Calculated properties

β-bismuth monoiodide, bismuth-site tin (SnBi) (3-fold site), substitution level 1/12 by r2SCAN+D3(BJ) → unit cell dimension a 14.76 angstrom, unit cell dimension b 4.392 angstrom, unit cell dimension c 10.74 angstrom, mean distance between the dopant and its 3 nearest neighbours 2.971 angstrom, change in cell volume per atom -0.593 %